Calculated properties

We ran HSE06 (relaxed in HSE06) on self-trapped holes (a peroxide at charge +2) in amorphous In-Ga-Zn oxide (In:Ga:Zn = 2:1:1) (remark: a learned potential made the glass; not checked against measurements, and a related check on crystals missed) and found that its standard deviation over sites at the top of the valence band of the effective correlation energy U is 0.28 eV.